Calculated properties

1. zinc-blende GeSi (F-43m), Rh on Ge's site: DD-RSH-CAM dNN(Rh–Si) at q = +1 2.32 Å, Rh off-site displacement, q = +1 0.08 Å, dNN(Rh–Si) at q = 0 2.29 Å, Rh off-site displacement, q = 0 0.10 Å, dNN(Rh–Si) at q = -1 2.25 Å, Rh off-site displacement, q = -1 0.30 Å